DFT results

| Compound | Symmetry | System | Method | Remark | Result |
|---|---|---|---|---|---|
| IrAl | Pm-3m, cubic | He bound to the Ir vacancy | PBEsol on rescaled r2SCAN geometries | not checked against measurements; the real crystal is probably full of vacancies, unlike this ideal one | log10 of the vacancy-to-host-atom ratio at which half of the helium is trapped at 100 °C -57.3; log10 of the vacancy-to-host-atom ratio at which half of the helium is trapped at 400 °C -31.6; log10 of the vacancy-to-host-atom ratio at which half of the helium is trapped at 800 °C -19.7 |
| hydrogen transfer from CHC* to the Sc/Si-terminated ScSi(010) surface (c < a < b axis convention) to give C2* and H* | - | - | harmonic transition-state theory on r2SCAN+rVV10//rev-vdW-DF2 | the same calculation in rev-vdW-DF2 missed its lab check on barriers | log10 of the forward rate constant in s⁻¹ at 200 °C 4.8; log10 of the forward rate constant in s⁻¹ at 300 °C 6.2; log10 of the forward rate constant in s⁻¹ at 400 °C 7.2; log10(k_rev/s⁻¹) at 300 °C, per site at unit coverages 3.6 |
| bare W(110) surface | - | band of the bend of NH bonded to C and two W (mixed with the bend of CH bonded to two C and W; the lower in wavenumber of 2 such; 2 modes per cell) at the reacting site after the step aniline → NHPh* + H* (aniline dissociates at a bond to H), 1.1 nm² cell | r2SCAN+rVV10 | the product may have lower forms | relative contribution of the named vibration to the band 45 % |
| GaAs(110) surface without adsorbates | - | reaction Ga(CH3)3(g) → Ga(CH3)2* + CH3* (dissociative adsorption; Ga(CH3)2 goes to the Bi atom and CH3 to the Ga atom) at two bonded surface atoms (bare Ga and bare Bi), 1.35 nm² cell | RPBE//r2SCAN+rVV10 | not checked against measurements | reactant adsorption energy (negative if bound) 0.60 eV; E(product) − E(separated reactants) 0.01 eV |
| α-quartz SiO2(0001) with 9.7 geminal silanols per nm² after addition of 1.4 HF per nm² | - | recoil ejection of H2O from the surface, kick along the outward normal to the group H2O as a whole, which has no covalent bonds to the surface and whose H is outermost, 1.44 nm² cell at 0 K | r2SCAN+rVV10 on r2SCAN geometries | not checked against measurements | ΔE for removal of neutral H2O to infinity (all atoms frozen) 0.84 eV |
| Cl-covered GaN(0001), θ = 0.75 per top Ga atom | - | one impact of a neutral 25 eV Ar atom, incident along the normal, aimed at a point 0.1 Å from the middle of the widest gap between the top atoms, on a line that passes 0.89 Å from Ga 0.1 Å below the top and 0.96 Å from N 0.7 Å below the top, slab at 0 K, at the moment of the greatest force on the projectile | RPBE on r2SCAN geometries | not checked against measurements; one trajectory, not a mean | PE vs. resting slab + distant projectile 13.52 eV |
| wet-etch step in which HF2⁻(aq) cleaves the Zn-O bond of Zn(OH)(H2O)2-OSn(OH)3 (a cluster standing in for IGZO, ITO or another oxide of In, Ga, Zn or Sn) | - | 3 further explicit waters, etchant at 1 mol/L, a path on which the metal first binds the new group | r2SCAN-D4/SMD//B3LYP-D4 | this method missed its lab check; the change with temperature is unreliable; the metal has fewer neighbors than in many solids, so may react far more easily than its film; the metal may hold too few waters; ωB97M-V's barriers on metals are below measured ones; forms with a further bridge, which can be much lower, were left out | lg(k/s⁻¹) per bond from Eyring theory at 80 °C and c(etchant) = 1 mol/L 7.2 |
| a-In–Ga–Zn–O with cation ratio In:Ga:Zn = 1:1:2 | - | In atom (bonded to 4 O; 3.64 Å from the defect) at an O vacancy (charge 0; the missing O was bonded to 2 Ga and 1 Zn; nearest metals Zn at 1.5 Å, Ga at 1.8 Å, Ga at 2.1 Å, Zn at 3.1 Å and Zn at 3.3 Å) | r2SCAN | such values missed their lab check, which had only other elements; a learned potential made the glass; includes a lasting rearrangement of the glass; the sign means little, as η is near 1 | C_Q(¹¹⁵In) 203 MHz; asymmetry ηQ of the quadrupole coupling tensor 0.99 |